compound; space group; system; functional; result
Ga5Ta4O8; Cmcm; ISPIN = 1; r²SCAN; theoretical bandgap energy 0.00 eV
rhombohedral InSe; -; gap: G0W0, wavelength: 589, thickness: 500; r2SCAN+rVV10 with independent particles and G0W0's gap, where absorption reaches 1 per μm; optical absorption edge taken at α = 1 μm⁻¹ 1.49 eV